Simulation summary

Within r2SCAN+rVV10, monolayer Ga2Se3 in the α-In2Se3 structure (at +4% biaxial strain, uniform polarization reversal at fixed lattice, at the transition state) (remark: not checked against measurements) is found to have a shortest Ga-Se bond distance (Ga coordination number 4) of 2.32 Å, a longest Ga-Se distance for 4-coordinate Ga of 2.51 Å, a shortest Ga-Se bond distance (Ga coordination number 6) of 2.50 Å and a longest Ga-Se distance for 6-coordinate Ga of 3.01 Å.